Calculated properties

DFT (r2SCAN) gives half-Heusler HfRhBi (600 K) a phonon frequency below which 50% of the heat is carried of 57 1/cm and a phonon frequency below which 90% of the heat is carried of 122 1/cm.
r2SCAN+U gives MnUO4 (Imma) (at 300 K) a phonon frequency below which 50% of the heat is carried of 70 1/cm and a phonon frequency below which 90% of the heat is carried of 298 1/cm.
r2SCAN+U gives La5Mo2O12 (P1) (300 K) a phonon frequency below which 50% of the heat is carried of 51 1/cm and a phonon frequency below which 90% of the heat is carried of 125 1/cm.
DFT (r2SCAN) predicts that LaSi3N5 (P212121) (at 300 K) has a phonon frequency below which 50% of the heat is carried of 59 1/cm and a phonon frequency below which 90% of the heat is carried of 317 1/cm.
r2SCAN+U predicts that β1-K2UF6 (300 K) has a phonon frequency below which 50% of the heat is carried of 51 1/cm and a phonon frequency below which 90% of the heat is carried of 175 1/cm.
r2SCAN+U predicts that CsVOF3 (Pbam) (300 K) has a phonon frequency below which 50% of the heat is carried of 78 1/cm and a phonon frequency below which 90% of the heat is carried of 379 1/cm.
r2SCAN+U gives monoclinic La2CoMnO6 (600 K) a phonon frequency below which 50% of the heat is carried of 53 1/cm and a phonon frequency below which 90% of the heat is carried of 254 1/cm.
DFT (r2SCAN) gives CmCl3 (P63/m) (at 300 K) a phonon frequency below which 50% of the heat is carried of 37 1/cm and a phonon frequency below which 90% of the heat is carried of 155 1/cm.
DFT (r2SCAN) predicts that AgCu(SeO4)2 (P-1) (300 K) has a phonon frequency below which 50% of the heat is carried of 51 1/cm and a phonon frequency below which 90% of the heat is carried of 164 1/cm.
DFT (r2SCAN) predicts that Ca2PbSi3O9 (P-1) (600 K) has a phonon frequency below which 50% of the heat is carried of 43 1/cm and a phonon frequency below which 90% of the heat is carried of 371 1/cm.
DFT (r2SCAN) gives Ba3Sc2TeO9 (P63mc) (at 300 K) a phonon frequency below which 50% of the heat is carried of 60 1/cm and a phonon frequency below which 90% of the heat is carried of 287 1/cm.
r2SCAN+rVV10 predicts that EuAl2Se4 (Cccm) (600 K) has a phonon frequency below which 50% of the heat is carried of 43 1/cm and a phonon frequency below which 90% of the heat is carried of 163 1/cm.
r2SCAN+rVV10 gives AgInSnSe4 (Imma) (300 K) a phonon frequency below which 50% of the heat is carried of 24 1/cm and a phonon frequency below which 90% of the heat is carried of 89 1/cm.
DFT (r2SCAN) predicts that Y2ScN3 (P-3m1) (at 300 K) has a phonon frequency below which 50% of the heat is carried of 119 1/cm and a phonon frequency below which 90% of the heat is carried of 334 1/cm.
r2SCAN+rVV10 gives CaLaPS (R3m) (600 K) a phonon frequency below which 50% of the heat is carried of 68 1/cm and a phonon frequency below which 90% of the heat is carried of 157 1/cm.
DFT (r2SCAN) gives ZnIn2SnO6 (R3) (300 K) a phonon frequency below which 50% of the heat is carried of 57 1/cm and a phonon frequency below which 90% of the heat is carried of 146 1/cm.